Calculated properties

crystal  space group  theory  Debye temperature (elastic) [K]
SrEuCa$_{12}$  R-3  MACE-MPA-0 (machine-learned potential)  186.3